Relaxed structures from a DFT study of interstitial Zn at the Al core of the 30° Shockley partial in AlP (F-43m)

They can include metastable forms and reference structures, such as a clean host or a free molecule. Learned potentials proposed many of the starting structures, and made any amorphous part.

The defect in the perfect supercell (Al288P288Zn, charge -1, net moment 1 μB), relaxed in r2SCAN:
577
Lattice="20.1282 -18.9771 0 20.1282 18.9771 0 0 0 15.4947" pbc="T T T"
Al 20.134 -18.965 0
P 20.13 -16.593 0.001
Al 22.364 -15.809 0.001
P 15.653 -13.425 0.002
P 22.358 -13.437 0.002
Al 24.593 -12.651 0.002
Al 17.89 -12.64 0.001
P 11.179 -10.269 0
P 17.888 -10.269 0.001
P 24.583 -10.279 0.004
Al 13.415 -9.48 0
Al 20.125 -9.481 0.001
Al 26.819 -9.493 0.004
P 13.417 -7.109 0
P 20.127 -7.11 0
P 26.821 -7.119 0.009
Al 8.943 -6.32 0
Al 15.654 -6.32 0
Al 22.365 -6.321 0
Al 29.059 -6.33 0.016
P 29.086 -3.954 0.002
P 8.945 -3.95 0
P 15.656 -3.949 0
P 22.368 -3.949 0
Al 4.471 -3.16 0
Al 11.181 -3.159 0.001
Al 17.893 -3.159 0
Al 24.608 -3.161 -0.001
Al 31.312 -3.123 0.016
P 4.471 -0.79 0.001
P 11.182 -0.79 0.001
P 17.893 -0.788 0
P 24.604 -0.787 -0.001
P 31.306 -0.752 0.014
P 38.03 -0.767 -0.001
Al 6.706 -0.002 0.001
Al 13.418 0.002 0
Al 20.129 0.005 0
Al 26.842 0.002 -0.001
Al 33.547 0.029 0.002
P 6.702 2.366 0.001
P 13.418 2.369 -0.001
P 20.127 2.376 0
P 26.837 2.377 0
P 33.545 2.399 0.004
Al 8.939 3.154 -0.001
Al 15.655 3.157 0.006
Al 22.363 3.168 0
Al 29.072 3.173 0
Al 35.784 3.18 0.001
P 15.657 5.52 0.012
P 22.361 5.54 0
P 29.07 5.545 0
Al 11.167 6.303 0.012
Al 17.886 6.328 0.003
Al 24.597 6.331 0
Al 31.306 6.336 0.001
P 11.138 8.659 0.013
P 17.9 8.698 0.014
P 24.598 8.703 0
Al 20.128 9.495 0.005
Al 26.833 9.495 0
P 13.457 11.851 0.039
P 20.136 11.867 0.005
P 26.836 11.866 0
Al 22.366 12.657 0.003
P 22.366 15.028 0
Al 17.902 15.838 0.005
Al 19.007 -15.807 1.937
P 19.005 -13.435 1.938
P 25.715 -13.44 1.937
Al 14.533 -12.64 1.938
Al 21.241 -12.647 1.938
P 14.533 -10.269 1.938
P 21.237 -10.275 1.939
P 27.941 -10.279 1.939
Al 10.06 -9.481 1.937
Al 16.77 -9.481 1.937
Al 23.473 -9.485 1.94
P 10.062 -7.11 1.937
P 16.772 -7.11 1.937
P 23.473 -7.113 1.941
P 30.191 -7.127 1.937
Al 12.299 -6.32 1.937
Al 19.009 -6.32 1.937
Al 25.711 -6.326 1.94
Al 32.417 -6.309 1.938
P 25.722 -3.951 1.937
P 5.591 -3.949 1.937
P 12.301 -3.949 1.937
P 19.012 -3.949 1.937
P 32.434 -3.94 1.936
Al 7.827 -3.159 1.937
Al 14.538 -3.159 1.937
Al 21.249 -3.158 1.936
Al 27.963 -3.162 1.933
Al 34.677 -3.15 1.935
P 1.12 -0.785 1.938
P 7.828 -0.789 1.938
P 14.538 -0.789 1.937
P 21.248 -0.786 1.936
P 27.957 -0.786 1.938
P 34.663 -0.776 1.936
Al 3.354 0.004 1.938
Al 10.064 0.002 1.938
Al 16.775 0.001 1.939
Al 23.485 0.004 1.936
Al 30.19 0.023 1.944
Al 36.9 0.007 1.934
P 3.353 2.376 1.938
P 10.064 2.371 1.937
P 16.776 2.369 1.942
P 23.482 2.377 1.936
P 30.186 2.394 1.943
P 36.899 2.382 1.937
Al 5.589 3.166 1.937
Al 12.304 3.161 1.938
Al 19.009 3.167 1.939
Al 25.718 3.167 1.936
Al 32.425 3.179 1.94
P 12.305 5.526 1.94
P 19.009 5.538 1.94
P 25.716 5.54 1.937
P 32.424 5.55 1.939
Al 7.826 6.327 1.934
Al 14.537 6.333 1.939
Al 21.243 6.331 1.938
Al 27.951 6.334 1.937
P 14.518 8.699 1.911
P 21.247 8.702 1.941
P 27.952 8.706 1.937
Al 10.057 9.468 1.944
Al 16.752 9.498 1.93
Al 23.481 9.493 1.939
P 16.773 11.874 1.924
P 23.485 11.865 1.939
Al 19.008 12.655 1.938
Al 25.718 12.657 1.938
P 19.015 15.029 1.937
Al 21.247 15.818 1.938
Al 20.125 -18.973 3.873
P 20.126 -16.6 3.874
Al 22.362 -15.81 3.874
P 15.65 -13.434 3.874
P 22.361 -13.438 3.874
Al 17.887 -12.646 3.874
Al 24.598 -12.648 3.874
P 11.178 -10.269 3.874
P 17.885 -10.273 3.874
P 24.593 -10.276 3.876
Al 13.414 -9.481 3.874
Al 20.121 -9.484 3.875
Al 26.832 -9.486 3.874
P 13.417 -7.109 3.874
P 20.123 -7.112 3.875
P 26.836 -7.113 3.875
Al 8.944 -6.319 3.874
Al 15.653 -6.32 3.873
Al 22.36 -6.321 3.876
Al 29.077 -6.325 3.872
P 29.076 -3.951 3.873
P 8.946 -3.948 3.874
P 15.656 -3.95 3.873
P 22.365 -3.949 3.874
P 35.783 -3.948 3.874
Al 4.472 -3.158 3.875
Al 11.183 -3.158 3.874
Al 17.893 -3.16 3.874
Al 24.604 -3.159 3.873
Al 31.313 -3.157 3.873
P 4.474 -0.786 3.875
P 11.184 -0.788 3.875
P 17.894 -0.79 3.875
P 24.601 -0.786 3.874
P 31.308 -0.782 3.875
P 38.018 -0.785 3.872
Al 6.709 0.005 3.874
Al 13.421 0.002 3.875
Al 20.13 0.004 3.874
Al 26.838 0.003 3.873
Al 33.545 0.008 3.873
P 6.709 2.376 3.874
P 13.421 2.37 3.876
P 20.128 2.376 3.875
P 26.835 2.377 3.874
P 33.543 2.382 3.875
Al 8.947 3.168 3.873
Al 15.655 3.168 3.875
Al 22.364 3.168 3.874
Al 29.068 3.176 3.877
Al 35.78 3.169 3.874
P 8.945 5.538 3.873
P 15.653 5.537 3.876
P 22.363 5.539 3.874
P 29.068 5.548 3.875
Al 11.184 6.328 3.871
Al 17.886 6.336 3.873
Al 24.598 6.331 3.874
Al 31.305 6.337 3.875
P 11.183 8.698 3.878
P 17.881 8.708 3.868
P 24.6 8.703 3.875
Al 13.422 9.488 3.859
Al 20.118 9.494 3.873
Al 26.834 9.496 3.874
P 13.417 11.863 3.865
P 20.128 11.867 3.875
P 26.838 11.867 3.874
Al 15.654 12.655 3.863
Al 22.361 12.656 3.875
P 22.366 15.029 3.875
Al 17.89 15.818 3.871
Al 19.006 -15.81 5.81
P 19.005 -13.437 5.81
P 25.718 -13.437 5.81
Al 14.532 -12.645 5.81
Al 21.242 -12.647 5.81
P 14.531 -10.272 5.81
P 21.239 -10.275 5.81
P 27.954 -10.274 5.811
Al 10.06 -9.479 5.81
Al 16.767 -9.483 5.81
Al 23.477 -9.485 5.811
P 10.063 -7.108 5.81
P 16.769 -7.111 5.811
P 23.48 -7.112 5.81
P 30.193 -7.113 5.81
Al 12.299 -6.319 5.811
Al 19.006 -6.322 5.81
Al 25.721 -6.323 5.811
Al 32.435 -6.328 5.81
P 19.011 -3.951 5.811
P 32.428 -3.951 5.81
P 5.593 -3.948 5.81
P 12.302 -3.949 5.81
P 25.72 -3.949 5.81
Al 7.828 -3.157 5.811
Al 14.539 -3.159 5.81
Al 21.248 -3.158 5.81
Al 27.96 -3.162 5.81
Al 34.665 -3.161 5.81
P 1.117 -0.786 5.81
P 7.829 -0.786 5.81
P 14.54 -0.79 5.81
P 21.247 -0.787 5.81
P 27.955 -0.787 5.81
P 34.662 -0.785 5.81
Al 3.353 0.004 5.81
Al 10.065 0.006 5.811
Al 16.776 0.004 5.811
Al 23.484 0.004 5.81
Al 30.192 0.006 5.81
Al 36.899 0.003 5.81
P 3.353 2.377 5.81
P 10.065 2.376 5.811
P 16.775 2.373 5.811
P 23.481 2.376 5.81
P 30.188 2.381 5.81
P 36.898 2.378 5.81
Al 5.591 3.168 5.81
Al 12.302 3.168 5.811
Al 19.009 3.17 5.811
Al 25.717 3.168 5.811
Al 32.424 3.171 5.81
P 12.3 5.537 5.811
P 19.006 5.542 5.81
P 25.716 5.54 5.81
P 32.423 5.544 5.81
Al 7.829 6.331 5.81
Al 14.537 6.335 5.811
Al 21.242 6.332 5.81
Al 27.95 6.337 5.811
P 14.53 8.707 5.811
P 21.24 8.704 5.81
P 27.953 8.708 5.81
Al 10.068 9.491 5.81
Al 16.767 9.494 5.81
Al 23.477 9.493 5.81
P 16.766 11.868 5.81
P 23.483 11.866 5.81
Al 19.003 12.655 5.81
Al 25.718 12.657 5.81
P 19.008 15.029 5.81
Al 21.244 15.818 5.81
Al 20.125 -18.973 7.748
P 20.126 -16.6 7.747
Al 22.362 -15.81 7.747
P 15.65 -13.434 7.747
P 22.361 -13.438 7.747
Al 17.887 -12.646 7.747
Al 24.598 -12.648 7.747
P 11.178 -10.269 7.747
P 17.885 -10.274 7.747
P 24.593 -10.276 7.745
Al 13.414 -9.48 7.747
Al 20.121 -9.484 7.746
Al 26.832 -9.486 7.747
P 13.417 -7.109 7.747
P 20.123 -7.112 7.746
P 26.836 -7.113 7.746
Al 8.944 -6.319 7.747
Al 15.653 -6.32 7.748
Al 22.36 -6.321 7.745
Al 29.077 -6.325 7.749
P 29.076 -3.951 7.748
P 8.947 -3.948 7.747
P 15.656 -3.95 7.748
P 22.365 -3.949 7.747
P 35.783 -3.948 7.747
Al 4.472 -3.158 7.746
Al 11.183 -3.158 7.747
Al 17.893 -3.16 7.747
Al 24.604 -3.159 7.748
Al 31.312 -3.157 7.747
P 4.474 -0.786 7.746
P 11.184 -0.788 7.747
P 17.894 -0.79 7.746
P 24.601 -0.786 7.747
P 31.308 -0.782 7.746
P 38.018 -0.785 7.748
Al 6.709 0.005 7.747
Al 13.421 0.002 7.746
Al 20.13 0.004 7.747
Al 26.838 0.003 7.748
Al 33.545 0.008 7.748
P 6.709 2.376 7.747
P 13.421 2.37 7.745
P 20.128 2.376 7.746
P 26.835 2.377 7.747
P 33.543 2.382 7.746
Al 8.947 3.168 7.748
Al 15.655 3.168 7.746
Al 22.364 3.168 7.747
Al 29.068 3.176 7.744
Al 35.78 3.17 7.747
P 8.945 5.538 7.749
P 15.653 5.537 7.746
P 22.363 5.539 7.747
P 29.069 5.548 7.745
Al 17.886 6.336 7.748
Al 24.598 6.331 7.747
Al 31.305 6.337 7.746
P 11.183 8.698 7.743
P 24.599 8.703 7.746
Al 20.118 9.494 7.748
Al 26.834 9.496 7.747
P 20.128 11.867 7.745
P 26.838 11.867 7.747
Al 22.362 12.656 7.746
P 22.366 15.029 7.746
Al 11.184 6.328 7.751
P 17.881 8.707 7.753
Al 13.422 9.488 7.763
P 13.417 11.863 7.756
Al 15.654 12.655 7.757
Al 17.89 15.818 7.75
Al 19.007 -15.807 9.684
P 19.005 -13.435 9.683
P 25.715 -13.44 9.684
Al 14.533 -12.64 9.683
Al 21.241 -12.647 9.683
P 14.533 -10.269 9.683
P 21.237 -10.275 9.682
P 27.941 -10.279 9.683
Al 10.06 -9.481 9.684
Al 16.77 -9.481 9.684
Al 23.473 -9.485 9.681
P 10.062 -7.11 9.684
P 16.772 -7.11 9.684
P 23.473 -7.113 9.68
P 30.191 -7.127 9.684
Al 12.299 -6.32 9.684
Al 19.009 -6.32 9.684
Al 25.711 -6.326 9.68
Al 32.417 -6.309 9.682
P 25.722 -3.951 9.684
P 5.591 -3.949 9.684
P 12.301 -3.949 9.684
P 19.012 -3.949 9.684
P 32.434 -3.939 9.684
Al 7.827 -3.159 9.683
Al 14.538 -3.159 9.684
Al 21.249 -3.158 9.685
Al 27.963 -3.162 9.688
Al 34.677 -3.15 9.685
P 1.12 -0.785 9.683
P 7.828 -0.789 9.683
P 14.538 -0.789 9.684
P 21.248 -0.786 9.684
P 27.957 -0.786 9.683
P 34.663 -0.776 9.685
Al 3.354 0.004 9.683
Al 10.064 0.003 9.683
Al 16.775 0.001 9.682
Al 23.485 0.004 9.685
Al 30.19 0.023 9.677
Al 36.9 0.007 9.686
P 3.353 2.376 9.683
P 10.064 2.371 9.684
P 16.776 2.369 9.68
P 23.482 2.377 9.685
P 30.186 2.394 9.678
P 36.899 2.382 9.684
Al 5.59 3.166 9.684
Al 12.304 3.161 9.682
Al 19.009 3.167 9.683
Al 25.718 3.167 9.685
Al 32.425 3.179 9.681
P 12.305 5.526 9.681
P 19.009 5.537 9.681
P 25.716 5.54 9.684
P 32.424 5.55 9.682
Al 7.826 6.327 9.687
Al 14.537 6.333 9.682
Al 21.243 6.331 9.683
Al 27.951 6.334 9.684
P 14.518 8.7 9.711
P 21.247 8.702 9.68
P 27.952 8.706 9.684
Al 10.057 9.468 9.678
Al 16.752 9.498 9.691
Al 23.481 9.493 9.682
P 16.773 11.874 9.696
P 23.485 11.865 9.682
Al 19.008 12.655 9.682
Al 25.718 12.657 9.683
P 19.016 15.029 9.683
Al 21.247 15.818 9.683
Al 20.134 -18.965 11.621
P 20.13 -16.593 11.62
Al 22.364 -15.809 11.62
P 15.653 -13.425 11.619
P 22.358 -13.437 11.619
Al 24.593 -12.651 11.619
Al 17.89 -12.64 11.62
P 11.179 -10.269 11.621
P 17.888 -10.269 11.62
P 24.583 -10.279 11.616
Al 13.415 -9.48 11.621
Al 20.125 -9.481 11.62
Al 26.818 -9.493 11.617
P 13.417 -7.109 11.621
P 20.127 -7.11 11.621
P 26.821 -7.119 11.611
Al 8.943 -6.32 11.621
Al 15.654 -6.32 11.621
Al 22.365 -6.321 11.621
Al 29.058 -6.33 11.604
P 29.086 -3.954 11.618
P 8.945 -3.95 11.621
P 15.656 -3.949 11.621
P 22.368 -3.949 11.621
P 35.797 -3.906 11.625
Al 4.471 -3.16 11.621
Al 11.181 -3.159 11.621
Al 17.893 -3.159 11.621
Al 24.608 -3.161 11.622
Al 31.312 -3.123 11.604
P 4.471 -0.79 11.62
P 11.182 -0.79 11.62
P 17.893 -0.788 11.621
P 24.604 -0.787 11.622
P 31.306 -0.752 11.607
P 38.03 -0.767 11.622
Al 6.707 -0.002 11.62
Al 13.418 0.002 11.621
Al 20.129 0.005 11.621
Al 26.842 0.002 11.622
Al 33.547 0.029 11.618
P 6.702 2.366 11.62
P 13.418 2.369 11.622
P 20.127 2.376 11.621
P 26.837 2.377 11.621
P 33.545 2.4 11.617
Al 8.939 3.153 11.622
Al 15.655 3.157 11.615
Al 22.363 3.168 11.621
Al 29.072 3.173 11.621
Al 35.784 3.18 11.62
P 8.93 5.517 11.623
P 15.657 5.52 11.609
P 22.361 5.54 11.621
P 29.07 5.545 11.621
Al 11.167 6.303 11.609
Al 17.886 6.328 11.618
Al 24.597 6.331 11.621
Al 31.306 6.336 11.62
P 11.138 8.659 11.608
P 17.9 8.697 11.607
P 24.598 8.703 11.621
Al 20.128 9.495 11.616
Al 26.833 9.495 11.621
P 13.458 11.852 11.581
P 20.136 11.867 11.616
P 26.836 11.866 11.621
Al 22.366 12.657 11.618
P 22.366 15.028 11.621
Al 17.902 15.838 11.616
Al 13.38 9.451 11.702
Al 15.684 12.695 11.658
Al 19.021 -15.79 13.558
P 25.691 -13.464 13.558
P 19.012 -13.421 13.558
Al 14.534 -12.641 13.558
Al 21.248 -12.639 13.558
P 14.534 -10.269 13.558
P 21.242 -10.269 13.558
P 27.881 -10.335 13.558
Al 10.06 -9.481 13.558
Al 16.771 -9.481 13.558
Al 23.479 -9.483 13.558
P 30.048 -7.179 13.557
P 10.062 -7.11 13.558
P 16.772 -7.109 13.558
P 23.483 -7.111 13.558
Al 12.299 -6.32 13.558
Al 19.01 -6.32 13.558
Al 25.724 -6.325 13.558
Zn 33.614 -5.672 13.558
P 5.591 -3.95 13.558
P 25.728 -3.951 13.558
P 12.3 -3.949 13.558
P 19.012 -3.949 13.558
P 32.44 -3.728 13.557
Al 7.826 -3.16 13.558
Al 14.537 -3.159 13.558
Al 21.25 -3.158 13.558
Al 27.972 -3.167 13.558
Al 34.694 -3.049 13.558
P 1.118 -0.788 13.558
P 7.827 -0.79 13.558
P 14.538 -0.79 13.558
P 21.248 -0.786 13.558
P 27.961 -0.79 13.558
P 34.701 -0.69 13.558
Al 3.351 -0.002 13.558
Al 10.064 0 13.558
Al 16.775 0.003 13.558
Al 23.486 0.004 13.558
Al 30.196 0.011 13.558
Al 36.933 0.053 13.558
P 3.344 2.367 13.558
P 10.063 2.368 13.558
P 16.773 2.372 13.558
P 23.482 2.377 13.558
P 30.19 2.386 13.558
P 36.916 2.416 13.558
Al 5.579 3.149 13.558
Al 12.299 3.167 13.558
Al 19.007 3.168 13.558
Al 25.719 3.167 13.558
Al 32.427 3.177 13.558
P 12.298 5.534 13.558
P 19.006 5.539 13.558
P 25.717 5.54 13.558
P 32.425 5.55 13.558
Al 7.796 6.287 13.558
Al 14.556 6.291 13.558
Al 21.241 6.332 13.558
Al 27.952 6.334 13.558
P 14.599 8.642 13.558
P 21.244 8.704 13.558
P 27.952 8.706 13.558
Al 9.986 9.408 13.558
Al 16.807 9.468 13.558
Al 23.478 9.494 13.558
Al 12.157 11.137 13.557
P 16.809 11.843 13.557
P 23.483 11.866 13.558
Al 19.027 12.653 13.558
Al 25.717 12.656 13.558
P 19.011 15.03 13.558
Al 21.243 15.817 13.558
Al 13.381 9.45 15.415
P 35.798 -3.907 15.49
P 8.93 5.517 15.492
Al 15.683 12.695 15.456
